Simulation summary

Sc₆SiAs₂Se₃ (C2/m, no. 12), neutral vacancy on the selenium sublattice (site 1 of 2), 36-atom cell, from the pure elements / SevenNet-l3i5 (machine-learned potential) / formation enthalpy: 3.74 eV
Zr₄Ru₇Ge₆ (Im3̄m, no. 229), neutral ruthenium-on-germanium antisite defect, 34-atom cell, from the pure elements / PET-OMat-S (machine-learned potential) / formation enthalpy: 1.43 eV
MgCd₄HgS₆ (Cm, no. 8), neutral mercury-on-cadmium antisite defect (site 2 of 4), 36-atom cell, from the pure elements / PBEsol / formation enthalpy: 0.91 eV
ScPdGa₅ (P4/mmm, no. 123), neutral scandium-on-palladium antisite defect, 28-atom cell, from the pure elements / PET-MAD-S 1.6 (machine-learned potential) / formation enthalpy: 2.13 eV
La₄In₂O (I4/mmm, no. 139), neutral vacancy on the lanthanum sublattice (next to 2 O), 35-atom cell, from the pure elements / MACE-MPA-0 (machine-learned potential) / formation enthalpy: 1.18 eV
Hf3Ti7Ga3Sb3 (P-62m), neutral Ga-on-Sb antisite, 32-atom cell, from the pure elements / r2SCAN+SOC (remark: doubtful: it includes the strain energy of another functional's geometry) / formation enthalpy: 0.15 eV
GaAlN₂ (P4/nmm, no. 129), neutral vacancy on the aluminum sublattice, 32-atom cell, from the pure elements / r2SCAN+D3(BJ)-ATM / formation enthalpy: 7.89 eV
Ba2Au3InGa4 (P-4m2), neutral Ga-on-Au antisite (4-fold site), 30-atom cell, from the pure elements / BEEF-vdW (remark: doubtful: it includes the strain energy of another functional's geometry) / formation enthalpy: 0.20 eV
TaMo2 (P-3m1), neutral B interstitial, 36-atom cell, Mo-rich / PET-MAD-S 1.6 (machine-learned potential) / formation enthalpy: 0.67 eV
hexagonal LuH₃, neutral vacancy on the hydrogen sublattice (next to 6 H and 3 Lu), 24-atom cell, H-rich / OFR2 (remark: doubtful: it includes the strain energy of another functional's geometry) / formation enthalpy: 1.22 eV
YRuSi (P4/nmm, no. 129), neutral ruthenium interstitial, 24-atom cell, from the pure elements / r2SCAN+rVV10 (remark: doubtful: it includes the strain energy of another functional's geometry) / formation enthalpy: 1.39 eV
Hf₄AlGe₇ (C2, no. 5), neutral hafnium-on-aluminum antisite defect, 48-atom cell, from the pure elements / MS-PBEl (remark: doubtful: it includes the strain energy of another functional's geometry) / formation enthalpy: 1.31 eV
Zr₂VNi₃ (R3̄m, no. 166), neutral vacancy on the zirconium sublattice, 24-atom cell, from the pure elements / PET-OMat-S (machine-learned potential) / formation enthalpy: 2.04 eV
InGaNAs (Pmm2, no. 25), neutral vacancy on the indium sublattice, 32-atom cell, from the pure elements / PBEsol / formation enthalpy: -0.09 eV
Ti₄Fe₅Al (P4/mmm, no. 123), neutral vacancy on the iron sublattice (next to 6 Fe and 8 Ti), 40-atom cell, from the pure elements / r2SCAN+rVV10 (remark: doubtful: it includes the strain energy of another functional's geometry) / formation enthalpy: 2.20 eV
Sc₄SeS₃ (P6₃/mmc, no. 194), neutral vacancy on the scandium sublattice (next to 3 S and 3 Se), 48-atom cell, from the pure elements / r2SCAN-L (remark: doubtful: it includes the strain energy of another functional's geometry) / formation enthalpy: 1.08 eV